MgCdZnO3 (P3m1)
functional: PBEsol
min. optical phonon freq. at Γ (imag. as negative): 47.29 cm^-1

strontium hafnate (SrHfO$_{3}$) (R3c, no. 161), on the lattice of SrTiO3
functional: r2SCAN
min. optical phonon freq. at Γ (imag. as negative): -93.09 cm^-1
mean electronic dielectric constant ε$_{∞}$: 4.150
polarization-averaged long-wavelength refractive index: 2.037
birefringence n$_{∥}$ − n$_{⊥}$ relative to the optic axis: -0.033

BaMg$_{2}$P$_{2}$O$_{8}$ (P-3, no. 147)
functional: r2SCAN
min. optical phonon freq. at Γ (imag. as negative): 68.81 cm^-1
mean electronic dielectric constant ε$_{∞}$: 2.369
polarization-averaged long-wavelength refractive index: 1.539
birefringence n$_{∥}$ − n$_{⊥}$ relative to the optic axis: 0.003

InAl$_{3}$PAs$_{3}$ (Pmm2, no. 25), -2% uniaxial strain along [010]
functional: r2SCAN
min. optical phonon freq. at Γ (imag. as negative): 60.77 cm^-1
mean electronic dielectric constant ε$_{∞}$: 8.675
polarization-averaged long-wavelength refractive index: 2.945

Hg3Ga3Te2SeI3 (P31m)
functional: HSE06+D3
min. optical phonon freq. at Γ (imag. as negative): 31.74 cm^-1

ZrWN2 (P-6)
functional: PBEsol
min. optical phonon freq. at Γ (imag. as negative): 150.9 cm^-1
phonon-induced electrical resistivity parallel to the basal plane at 300 K: 34.93 μΩ cm
phonon resistivity ρ$_{ph}$ parallel to c at T = 300 K: 54.17 μΩ cm
e-ph coupling constant: 0.310
electron mean free path λ (300 K): 10.55 nm

NaGaSn (P6$_{3}$/mmc, no. 194)
functional: SevenNet-l3i5 (machine-learned potential)
remark: doubtful: it relaxed to a cell whose proportions differ from the given one's by over 8%
min. optical phonon freq. at Γ (imag. as negative): -47.72 cm^-1

LaAuSn (P6$_{3}$mc, no. 186), +1% biaxial strain in the (0001) plane
functional: PBEsol
min. optical phonon freq. at Γ (imag. as negative): 57.29 cm^-1

lonsdaleite silicon, +1.5% biaxial strain in the (0001) plane, other dimensions held
functional: EDIP (force field)
min. optical phonon freq. at Γ (imag. as negative): 183.1 cm^-1

MgCd$_{3}$S$_{3}$Se (P3m1, no. 156)
functional: HSE03
min. optical phonon freq. at Γ (imag. as negative): 33.93 cm^-1

Rh3Sn (I4/mmm), -3% biaxial strain in the (100) plane, other dimensions held
functional: SevenNet-l3i5 (machine-learned potential)
min. optical phonon freq. at Γ (imag. as negative): 121.9 cm^-1

Ca$_{2}$PdCuP$_{2}$ (P-6m2, no. 187)
functional: MACE-MPA-0 (machine-learned potential)
min. optical phonon freq. at Γ (imag. as negative): 76.63 cm^-1

NbNiSi$_{2}$ (P4/nmm, no. 129)
functional: PBEsol
min. optical phonon freq. at Γ (imag. as negative): 151.7 cm^-1

Sc$_{4}$SiSe$_{3}$ (I4/mmm, no. 139)
functional: PET-OMAD-S (machine-learned potential)
min. optical phonon freq. at Γ (imag. as negative): 90.90 cm^-1

CrFe$_{4}$Pd (F-43m, no. 216)
functional: PBEsol
remark: doubtful
min. optical phonon freq. at Γ (imag. as negative): 135.3 cm^-1

SrInFeF$_{6}$ (P3m1, no. 156), on the lattice of BaInFeF6
functional: SevenNet-0 (machine-learned potential)
min. optical phonon freq. at Γ (imag. as negative): -111.4 cm^-1